Calculated properties

formula & symmetry & case & functional & remark & result \\
\hline
SiF3CH3 adsorbed on Si/Ti-terminated Ti5Si3(0001) & - & - & optB88-vdW//rev-vdW-DF2 & the same calculation in rev-vdW-DF2 missed its lab check; the program warned about an electronic state & E_ads (negative if bound) -1.40 eV; formation energy ΔEf with respect to gaseous CH4, SiH4, HF and H2 -5.43 eV \\
TaN(100) (cubic, clean, distorted) & - & surface Ta atom (bonded to 5 N, and to N of the adsorbate; 0.6 Å below the adsorbate-free surface's top heavy atom) beside intact adsorbed NH3, surface coverage 0.65 nm⁻² & PBEsol ΔSCF on r2SCAN+rVV10 geometries & its lab check passed, but had no case like this; the thin slab distorts; the surface is metastable, as it has a lower form; the slab is probably too thin, so it may be 0.4 eV off & Ta 4f7/2 binding energy shift relative to the substrate peak -0.17 eV \\
argutite (germanium(IV) oxide) & - & chromium diffusing interstitially, path: the lowest for long-range travel along one line, charge +3 & PBEsol & a rival form or path lies close; the supercell may bias an open shell's anisotropy; not checked against measurements & lowest principal value of the migration dipole tensor, P_saddle − ⟨P_ground⟩ with the ground state averaged over its orientations (positive when it dilates the lattice) -8.8 eV; intermediate principal component of the activation elastic dipole, saddle point minus orientation-averaged ground state (positive if it expands the crystal) 6.0 eV; max. principal value of the migration dipole tensor, transition state minus orientational average of the ground state (> 0 for expansion) 14.3 eV \\
protonolysis reaction SiF(OH)3(g) + H2O(g) → Si(OH)4(g) + HF(g) & - & - & CCSD(T)//ωB97X-D3(BJ) & - & ΔH_rxn at 298 K 39.0 kJ mol⁻¹ \\
the reaction CH3CH2OH* → CH2CH2OH* + H* on Ru(0001) precovered with 1.9 (Cp) per nm² & - & 1.59 nm² cell & r2SCAN+rVV10//rev-vdW-DF2 & not checked against measurements & ΔE of reaction with adsorbates at infinite separation -0.35 eV \\
a-InGaZnO (In:Ga:Zn = 2:3:1) & - & In atom (bonded to 6 O; 3.44 Å from the defect) at an O vacancy holding one H (charge +1; as H on metal; the missing O was bonded to 2 In and 2 Ga; nearest metals Ga at 1.9 Å, In at 2.3 Å, Ga at 2.5 Å, In at 2.8 Å and Ga at 3.6 Å) & r2SCAN & such values missed their lab check, which had only other elements; a learned potential made the glass & nuclear quadrupole interaction constant C_Q(¹¹⁵In) -244 MHz; EFG tensor asymmetry 0.85 \\
Ti2AlC & No. 194 & substitutional vanadium impurity at the aluminum site & PBEsol on r2SCAN geometries & not checked against measurements & heat of solution of vanadium (references: bulk V and bulk Al) 2.16 eV \\
HMe-amd adsorbed on Al/Cu-terminated θ-CuAl2(101) & - & HMe-amd: N,N'-dimethylacetamidine & optB88-vdW//rev-vdW-DF2 & the same calculation in rev-vdW-DF2 missed its lab check & E_ads (negative if bound) -1.54 eV; energy of formation from CH4(g), NH3(g) and H2(g) 2.95 eV \\
amorphous In-Ga oxide (In:Ga = 1:2) & - & O atom (bonded to 1 In and 2 Ga; 2.80 Å from the defect) at an O vacancy holding two H (charge 0; as two H on metals; the missing O was bonded to 3 Ga; nearest metals Ga at 1.9 Å, Ga at 2.3 Å, Ga at 2.4 Å, Ga at 2.9 Å and Ga at 3.0 Å) & r2SCAN & such values missed their lab check; a learned potential made the glass & C_Q(¹⁷O) 5.31 MHz; EFG tensor asymmetry 0.38 \\
gaseous GeCl3(NHtBu) & - & name: (tert-butylamino)trichlorogermane & binary-encounter-Bethe (BEB) theory on G0W0 levels//ωB97X-D3(BJ) & not checked against measurements & total ionization cross section at an incident electron energy of 70 eV 26.8 Å²; total ionization cross section at an incident electron energy of 100 eV 25.8 Å²; total ionization cross section at an incident electron energy of 200 eV 20.1 Å²; total ionization cross section at an incident electron energy of 500 eV 11.6 Å²; total ionization cross section at an incident electron energy of 1000 eV 6.97 Å² \\
F/ZrN(100) with 28.6 F atoms nm⁻² adsorbed on the originally clean surface & - & simulation cell with a 0.84 nm² cross-section parallel to the surface & r2SCAN+rVV10 & a rebuilt layer, which a real surface needn't reach; its electronic state is in doubt; the slab may be too thin & avg. Bader partial charge, added F on 2 Zr -0.75 e; r(F-Zr), average bond length for added F atoms bonded to 2 Zr 2.123 angstrom \\
SiH2Cl2 adsorbed on GaAs(100)-(2×2), ending in As-S pairs & - & coverage 0.78 per nm², intact & HSE06-D3//r2SCAN+rVV10 & not checked against measurements & adsorption energy E_ads (negative = exothermic) -0.69 eV \\
(100) face of silicon, 2×1 reconstructed and covered with one hydrogen per dimer atom, after 0.8 hydrogen atoms per square nanometer are swapped for bromine & - & recoil ejection of SiBr from the surface, outward momentum normal to the surface imparted to the entire SiBr moiety, attached via 3 Si–Si bonds with its Si lying 2.08 Å beneath the topmost atom, 1.18 nm² simulation cell, 0 K & HSE06 on r2SCAN geometries & the same calculation in r2SCAN missed its lab check on differences between elements' cohesive energies & ΔE for removal of neutral SiBr to infinity (all atoms frozen) 6.48 eV \\
baddeleyite (zirconium(IV) oxide) & - & Ca_Zr-F_O complex, charge state -1, at the O site coordinated by 3 Zr at 2.05–2.16 Å & r2SCAN & such values missed their lab check & initial-state chemical shift of the oxygen 1s binding energy for one atom 2.2 Å from the centre of the defect, referenced to the perfect lattice -0.42 eV; initial-state O 1s ΔBE referenced to the defect-free host (1 atom, distance to defect center 2.4 Å, algebraic minimum over 2 nonequivalent sites at that distance) -0.65 eV; initial-state O 1s core-level shift (CLS, binding-energy scale) from pristine bulk for one atom in the shell 2.4 Å from the defect center, higher in value of the shell's 2 site classes -0.57 eV; initial-state chemical shift of the oxygen 1s binding energy for one atom 2.7 Å from the centre of the defect, referenced to the perfect lattice -0.62 eV; initial-state chemical shift of the oxygen 1s binding energy for one atom 2.9 Å from the centre of the defect, referenced to the perfect lattice -0.55 eV; initial-state chemical shift of the oxygen 1s binding energy for one atom 3.1 Å from the centre of the defect, referenced to the perfect lattice -0.08 eV \\
perovskite BaZrO3 with 1 Bi for Ba and 1 Li for Ba in 8 formula units & - & lowest arrangement found, stress-free, space group P4mm, pseudocubic axes a ≤ b ≤ c & LDA & not checked against measurements & a-axis length 4.136 angstrom; unit cell parameter b 4.136 angstrom; cell parameter along the c axis 4.141 angstrom; cell volume divided by the number of formula units 70.83 Å³; average M–X–M angle between connected octahedra 167.1 ° \\
ReCoB & No. 62 & - & TASK & not checked against measurements; the lattice has imaginary phonons at 295 K in one or more functionals & ballistic conductance per unit area across the (001) plane 0.499 ×10¹⁵ S/m²; ballistic conductance per unit area across the (100) plane 0.399 ×10¹⁵ S/m²; ballistic conductance per unit area across the (010) plane 0.759 ×10¹⁵ S/m²; ballistic conductance per unit area across the (110) plane 0.687 ×10¹⁵ S/m²; ballistic conductance per unit area across the (101) plane 0.446 ×10¹⁵ S/m²; ballistic conductance per unit area across the (011) plane 0.709 ×10¹⁵ S/m² \\
4H-carborundum & - & Sc_Si-Si_C complex, 4H polytype, charge +3, Cs symmetry, local vibrational mode: the highest of 3, mostly of atoms other than the defect's Si, in a phonon gap & r2SCAN & its lab check passed, but had no case like this & isotopic shift Δν in the harmonic approximation (³⁰Si relative to ²⁸Si at the Si atom of the defect) -0.5 cm⁻¹ \\
monoclinic gallium sesquioxide & - & S_O, charge +3, spin 1/2, on the O site with 3 Ga at a mean 1.91 Å, about C1 symmetry, nucleus: O with 3 Ga at 1.85 to 1.97 Å, 2.82 Å from the atom with the most spin & r2SCAN on HSE06 geometries & this charge is never the stable one & electric quadrupole interaction constant eQV_zz/h of O-17 5.72 MHz; Voronoi spin population of the atom 0.062 electrons \\
the reaction Ir(C2H4)2(acac)* → Ir(C2H4)(acac)* + C2H4* on Ir(100) & - & acac: acetylacetonate & RPBE//rev-vdW-DF2 & this method puts whole depositions too far uphill & ΔE of reaction with adsorbates at infinite separation -1.39 eV \\
metathesis reaction WH2Cl3 + BH3 → WH3Cl2 + BH2Cl in the gas phase & - & - & ωB97X-D3(BJ) & - & new W–H bond length in the first product 1.68 angstrom; W-H Mayer BO (bond formed, product 1) 0.91; charge on W in the first product from Hirshfeld population analysis 0.41 e \\
monoclinic hafnium(IV) oxide & No. 14 & W_Hf-H_i complex, spin-polarized, total moment 2 μB at charge state -1 and 1 μB at charge state -2, not the lowest-energy structure but a metastable one at charge state -2 & r2SCAN & one charge would lose its carrier to a band; the host also self-traps holes; such values missed their lab check & 0 K emission peak width (FWHM) for capture of a VBM hole by the -2 charge state 0.50 eV \\
W-for-Sc substitution at the coincidence-site-lattice interface of Al3Sc(111) with O-terminated α-quartz SiO2(0001) & - & substituting on the most open Sc site, one solute atom per 0.87 nm², matched at 3:4 surface cells, rotated by 30°, SiO2 strained by 1.7% and 1.7% & r2SCAN & not checked against measurements; an idealized interface, with no sites tried inside the SiO2; the partner has distorted; a lower structure may exist & segregation energy relative to a substitutional site in bulk Al3Sc (negative = favorable segregation) -0.61 eV \\
gaseous SiHClBr2 & - & name: dibromochlorosilane & binary-encounter-Bethe (BEB) theory on G0W0 levels//ωB97X-D3(BJ) & not checked against measurements & electron energy at the peak of the ionisation cross section 64 eV \\
clean Si0.5Ge0.5(100)-p(2×2) with buckled dimers & - & surface Si atom (bonded to 2 Si and Ge, and to O of the adsorbate; 0.7 Å below the adsorbate-free surface's top heavy atom) beside intact adsorbed H2O, surface coverage 0.82 nm⁻² & r2SCAN+rVV10 & one random arrangement of the alloy & min. Si-Si bond distance 2.35 angstrom; largest bond length d(Si–Si) 2.36 angstrom; interatomic distance between bonded Si and Ge atoms 2.49 angstrom; Si–O(ads) bond length 1.97 angstrom \\
surface reaction C2(ad) → 2 C(ad) on the Mo5Si3(110) slab terminated by Si atoms & - & - & r2SCAN+rVV10//rev-vdW-DF2 & not checked against measurements & ΔE of reaction with adsorbates at infinite separation -0.03 eV \\
a-InGaZnO (In:Ga:Zn = 3:2:1) & - & O atom (bonded to 2 In, 1 Ga and 1 Zn; 3.97 Å from the defect) at interstitial H (charge -1; as a hydroxyl; nearest metals Ga at 2.4 Å, In at 2.5 Å, In at 2.8 Å, In at 3.0 Å and In at 3.6 Å) & LAK on r2SCAN geometries & such values missed their lab check; a learned potential made the glass; it may ionize in a larger cell; metals trap two of the electrons, and in HSE06 such forms are almost never as stable as charge +1 & C_Q(¹⁷O) -3.20 MHz \\
TiO2:Nd,Ta (rutile, 1 Nd_Ti + 1 Ta_Ti in 16 f.u.) & - & lowest in energy of the arrangements tried, relaxed to σij = 0, Cm space group, indexed on the ideal rutile cell with a ≤ b & r2SCAN+rVV10 & not checked against measurements; the rutile cell is partly reconstructed; the rutile cell can't hold a distortion that may lower it; the cell is polar, so this may be a frozen ferroelectric's response; undoped rutile TiO2 comes out much too soft; includes local shifts around the defects & polarization P from ionic displacements and formal charges 13.0 μC/cm2 \\
bare CoSi2(111), ending in a Si-Co-Si trilayer & - & ordered monolayer of the carboxylic acid C5H10O2 (R-COOH → RCOO* + ½ H2, R = butyl) & BEEF-vdW on rev-vdW-DF2 geometries & this kind of calculation missed its lab check; at one density or more, includes a rearrangement of the surface & packing density with the lowest energy per molecule among 3.28, 4.1 and 5.47 4.10 molecules/nm² \\
tetragonal SrTiO3 & I4/mcm & Os on Ti's site, net spin 1 μB at charge -1 and 0 μB at charge -2 & r2SCAN & depends on the cell's size; may include a distortion of the host itself; such values missed their lab check & 0 K emission peak width (FWHM) for capture of a VBM hole by the -2 charge state 0.41 eV \\
α-quartz SiO2(0001) with 9.7 geminal silanols per nm² & - & band of the Si-O stretch of OH bonded to Si (mixed with the bend of OH bonded to Si; motion of the slab's own bonds; the lower in wavenumber of 2 such; one mode per cell) at the reacting site after the step O-H* + HfCl4 → O-HfCl3* + HCl, cell covering 1.4 square nanometres & r2SCAN+rVV10 & the product may have lower forms; less sure, as it couples to atoms that were held & contrib. of named motion to band 48 % \\
diffusion of Mo along the Ru(0001)–TiN(111) coincidence boundary, TiN being N-terminated & - & coincidence-site match of 16:13 surface cells, θ = 13.9°, TiN strain 0.3%, 0.3% & PBEsol & the same calculation in r2SCAN missed its lab check; an idealized interface & energy penalty for substitutional occupancy by Mo relative to its most stable state there 0.00 eV; substitutional molybdenum–ruthenium vacancy pair energy relative to the most stable molybdenum state there 1.13 eV \\
a-InGaZnO (In:Ga:Zn = 1:4:1) & - & Zn atom (bonded to 5 O; to 4 O without the defect; 3.07 Å from the defect) at interstitial H (charge -1; as a hydroxyl; nearest metals Ga at 2.4 Å, Ga at 2.6 Å, Zn at 2.7 Å, Ga at 2.8 Å and In at 3.0 Å) & HSE06 on r2SCAN geometries & such values missed their lab check; a learned potential made the glass; it may ionize in a larger cell; metals trap two of the electrons, and in HSE06 such forms are almost never as stable as charge +1 & ⁶⁷Zn NQCC (C_Q) 39.4 MHz \\